First-principles data

With r2SCAN+rVV10 shifted to the HSE06 gap, we obtain for K2Ac2NpS6 (C2/m, #12) a n(589 nm, E ⊥ ab) of 2.01, an index of refraction along a at a wavelength of 589 nm of 2.19 and a RI at 589 nm (along b) of 2.19. With r2SCAN+rVV10 shifted to the HSE06 gap, we obtain for ThSnCl6 (P-31c, #163) a refractive index perpendicular to the c axis at 589 nm of 2.00 and an index of refraction along c at a wavelength of 589 nm of 2.03. With r2SCAN+rVV10 shifted to the HSE06 gap, we obtain for C2H6AlCl3Se (Pbcm, #57) an index of refraction along a at a wavelength of 589 nm of 1.71, a RI at 589 nm (along b) of 1.69 and an index of refraction along c at a wavelength of 589 nm of 1.74. Calculations on Tl3AsS3 (R3m) with r2SCAN+rVV10 shifted to the HSE06 gap yield a refractive index perpendicular to the c axis at 589 nm of 3.43 and an index of refraction along c at a wavelength of 589 nm of 3.34.